First-principles data

Q: What does rigid-ion Morse (force field) give for Ba3ZrTi2O9 (Pmm2) (+2% [001] uniaxial strain) (remark: doubtful)?
A: The E_strain is 3.473 meV per atom and the uniaxial normal stress (compression negative) is 4.019 GPa.

Q: What does GGA-PBE give for lanthanum copper oxyselenide (LaCuOSe) (P4/nmm) (-1% (001) biaxial strain)?
A: The E_strain is 1.736 meV per atom and the mean in-plane stress (negative in compression) is -1.461 GPa.

Task: estimate the GGA-PBE result for Mg5ZnO6 (C2/m) (-1% (001) biaxial strain).
Answer: E_strain 2.144 meV per atom and mean in-plane stress (negative in compression) -3.351 GPa

Q: What does GFN1-xTB (tight binding) give for WMo3S6Se2 (P3m1) (+1% (0001) biaxial strain) (remark: doubtful: it relaxed to a cell whose proportions differ from the given one's by over 8%)?
A: The E_strain is 2.050 meV per atom and the mean in-plane stress (negative in compression) is 1.792 GPa.

Task: estimate the MACE-MPA-0 (machine-learned potential) result for LiCuBi2S6 (R3) (+2.4% (0001) biaxial strain).
Answer: E_strain 5.310 meV per atom and mean in-plane stress (negative in compression) 1.573 GPa

Q: What does PET-OMAD-S (machine-learned potential) give for TiSn3S4Se4 (Cm) (-1.5% [100] uniaxial strain)?
A: The E_strain is 1.047 meV per atom and the uniaxial normal stress (compression negative) is -0.951 GPa.

Task: estimate the PBE+D3(BJ) result for Ta2NbMoSe8 (Imm2) (+3.6% biaxial strain in the (010) plane, other dimensions held).
Answer: E_strain 31.44 meV per atom and mean in-plane stress (negative in compression) 6.424 GPa

Q: What does GGA-PBE give for Cs2Au2I3Cl3 (Fmm2) (-1.2% [001] uniaxial strain)?
A: The E_strain is 0.307 meV per atom and the uniaxial normal stress (compression negative) is -0.211 GPa.

Task: estimate the PET-OMat-S (machine-learned potential) result for FeNiB2 (I-4m2) (-3.6% (001) biaxial strain).
Answer: E_strain 27.93 meV per atom and mean in-plane stress (negative in compression) -16.43 GPa

Q: What does GGA-PBE give for NbWMo6 (Pmmm) (+3.6% uniaxial strain along [100], other dimensions held) (remark: doubtful)?
A: The E_strain is 26.39 meV per atom.

Q: What does PBE+D3(BJ) give for palladium disulfide (PdS2) (Pbca) (-1% [001] uniaxial strain) (remark: doubtful: the k-mesh, or the interpolation on it, may be too coarse)?
A: The E_strain is 0.156 meV per atom and the uniaxial normal stress (compression negative) is -0.286 GPa.

Q: What does LDA give for cubic LAO (Pm-3m) (ε = +3% along [111], all other strain components zero)?
A: The E_strain is 12.20 meV per atom and the uniaxial normal stress (compression negative) is 12.18 GPa.

Task: estimate the SevenNet-0 (machine-learned potential) result for CrZrCN (R3m) (-1.5% (0001) biaxial strain) (remark: not the ground state).
Answer: E_strain 5.794 meV per atom and mean in-plane stress (negative in compression) -5.811 GPa

Task: estimate the rigid-ion Morse (force field) result for Ba2SrTi3O9 (Pmm2) (ε = -3.6% along [001], all other strain components zero) (remark: doubtful).
Answer: E_strain 13.48 meV per atom and uniaxial normal stress (compression negative) -10.14 GPa

Task: estimate the PET-OMat-S (machine-learned potential) result for In2GaAs3 (I-4m2) (-1.2% (001) biaxial strain).
Answer: E_strain 1.932 meV per atom and mean in-plane stress (negative in compression) -0.942 GPa

Q: What does GGA-PBEsol give for ZnGa2Se4 (Ama2) (+1% biaxial strain in the (001) plane)?
A: The E_strain is 0.609 meV per atom and the mean in-plane stress (negative in compression) is 0.610 GPa.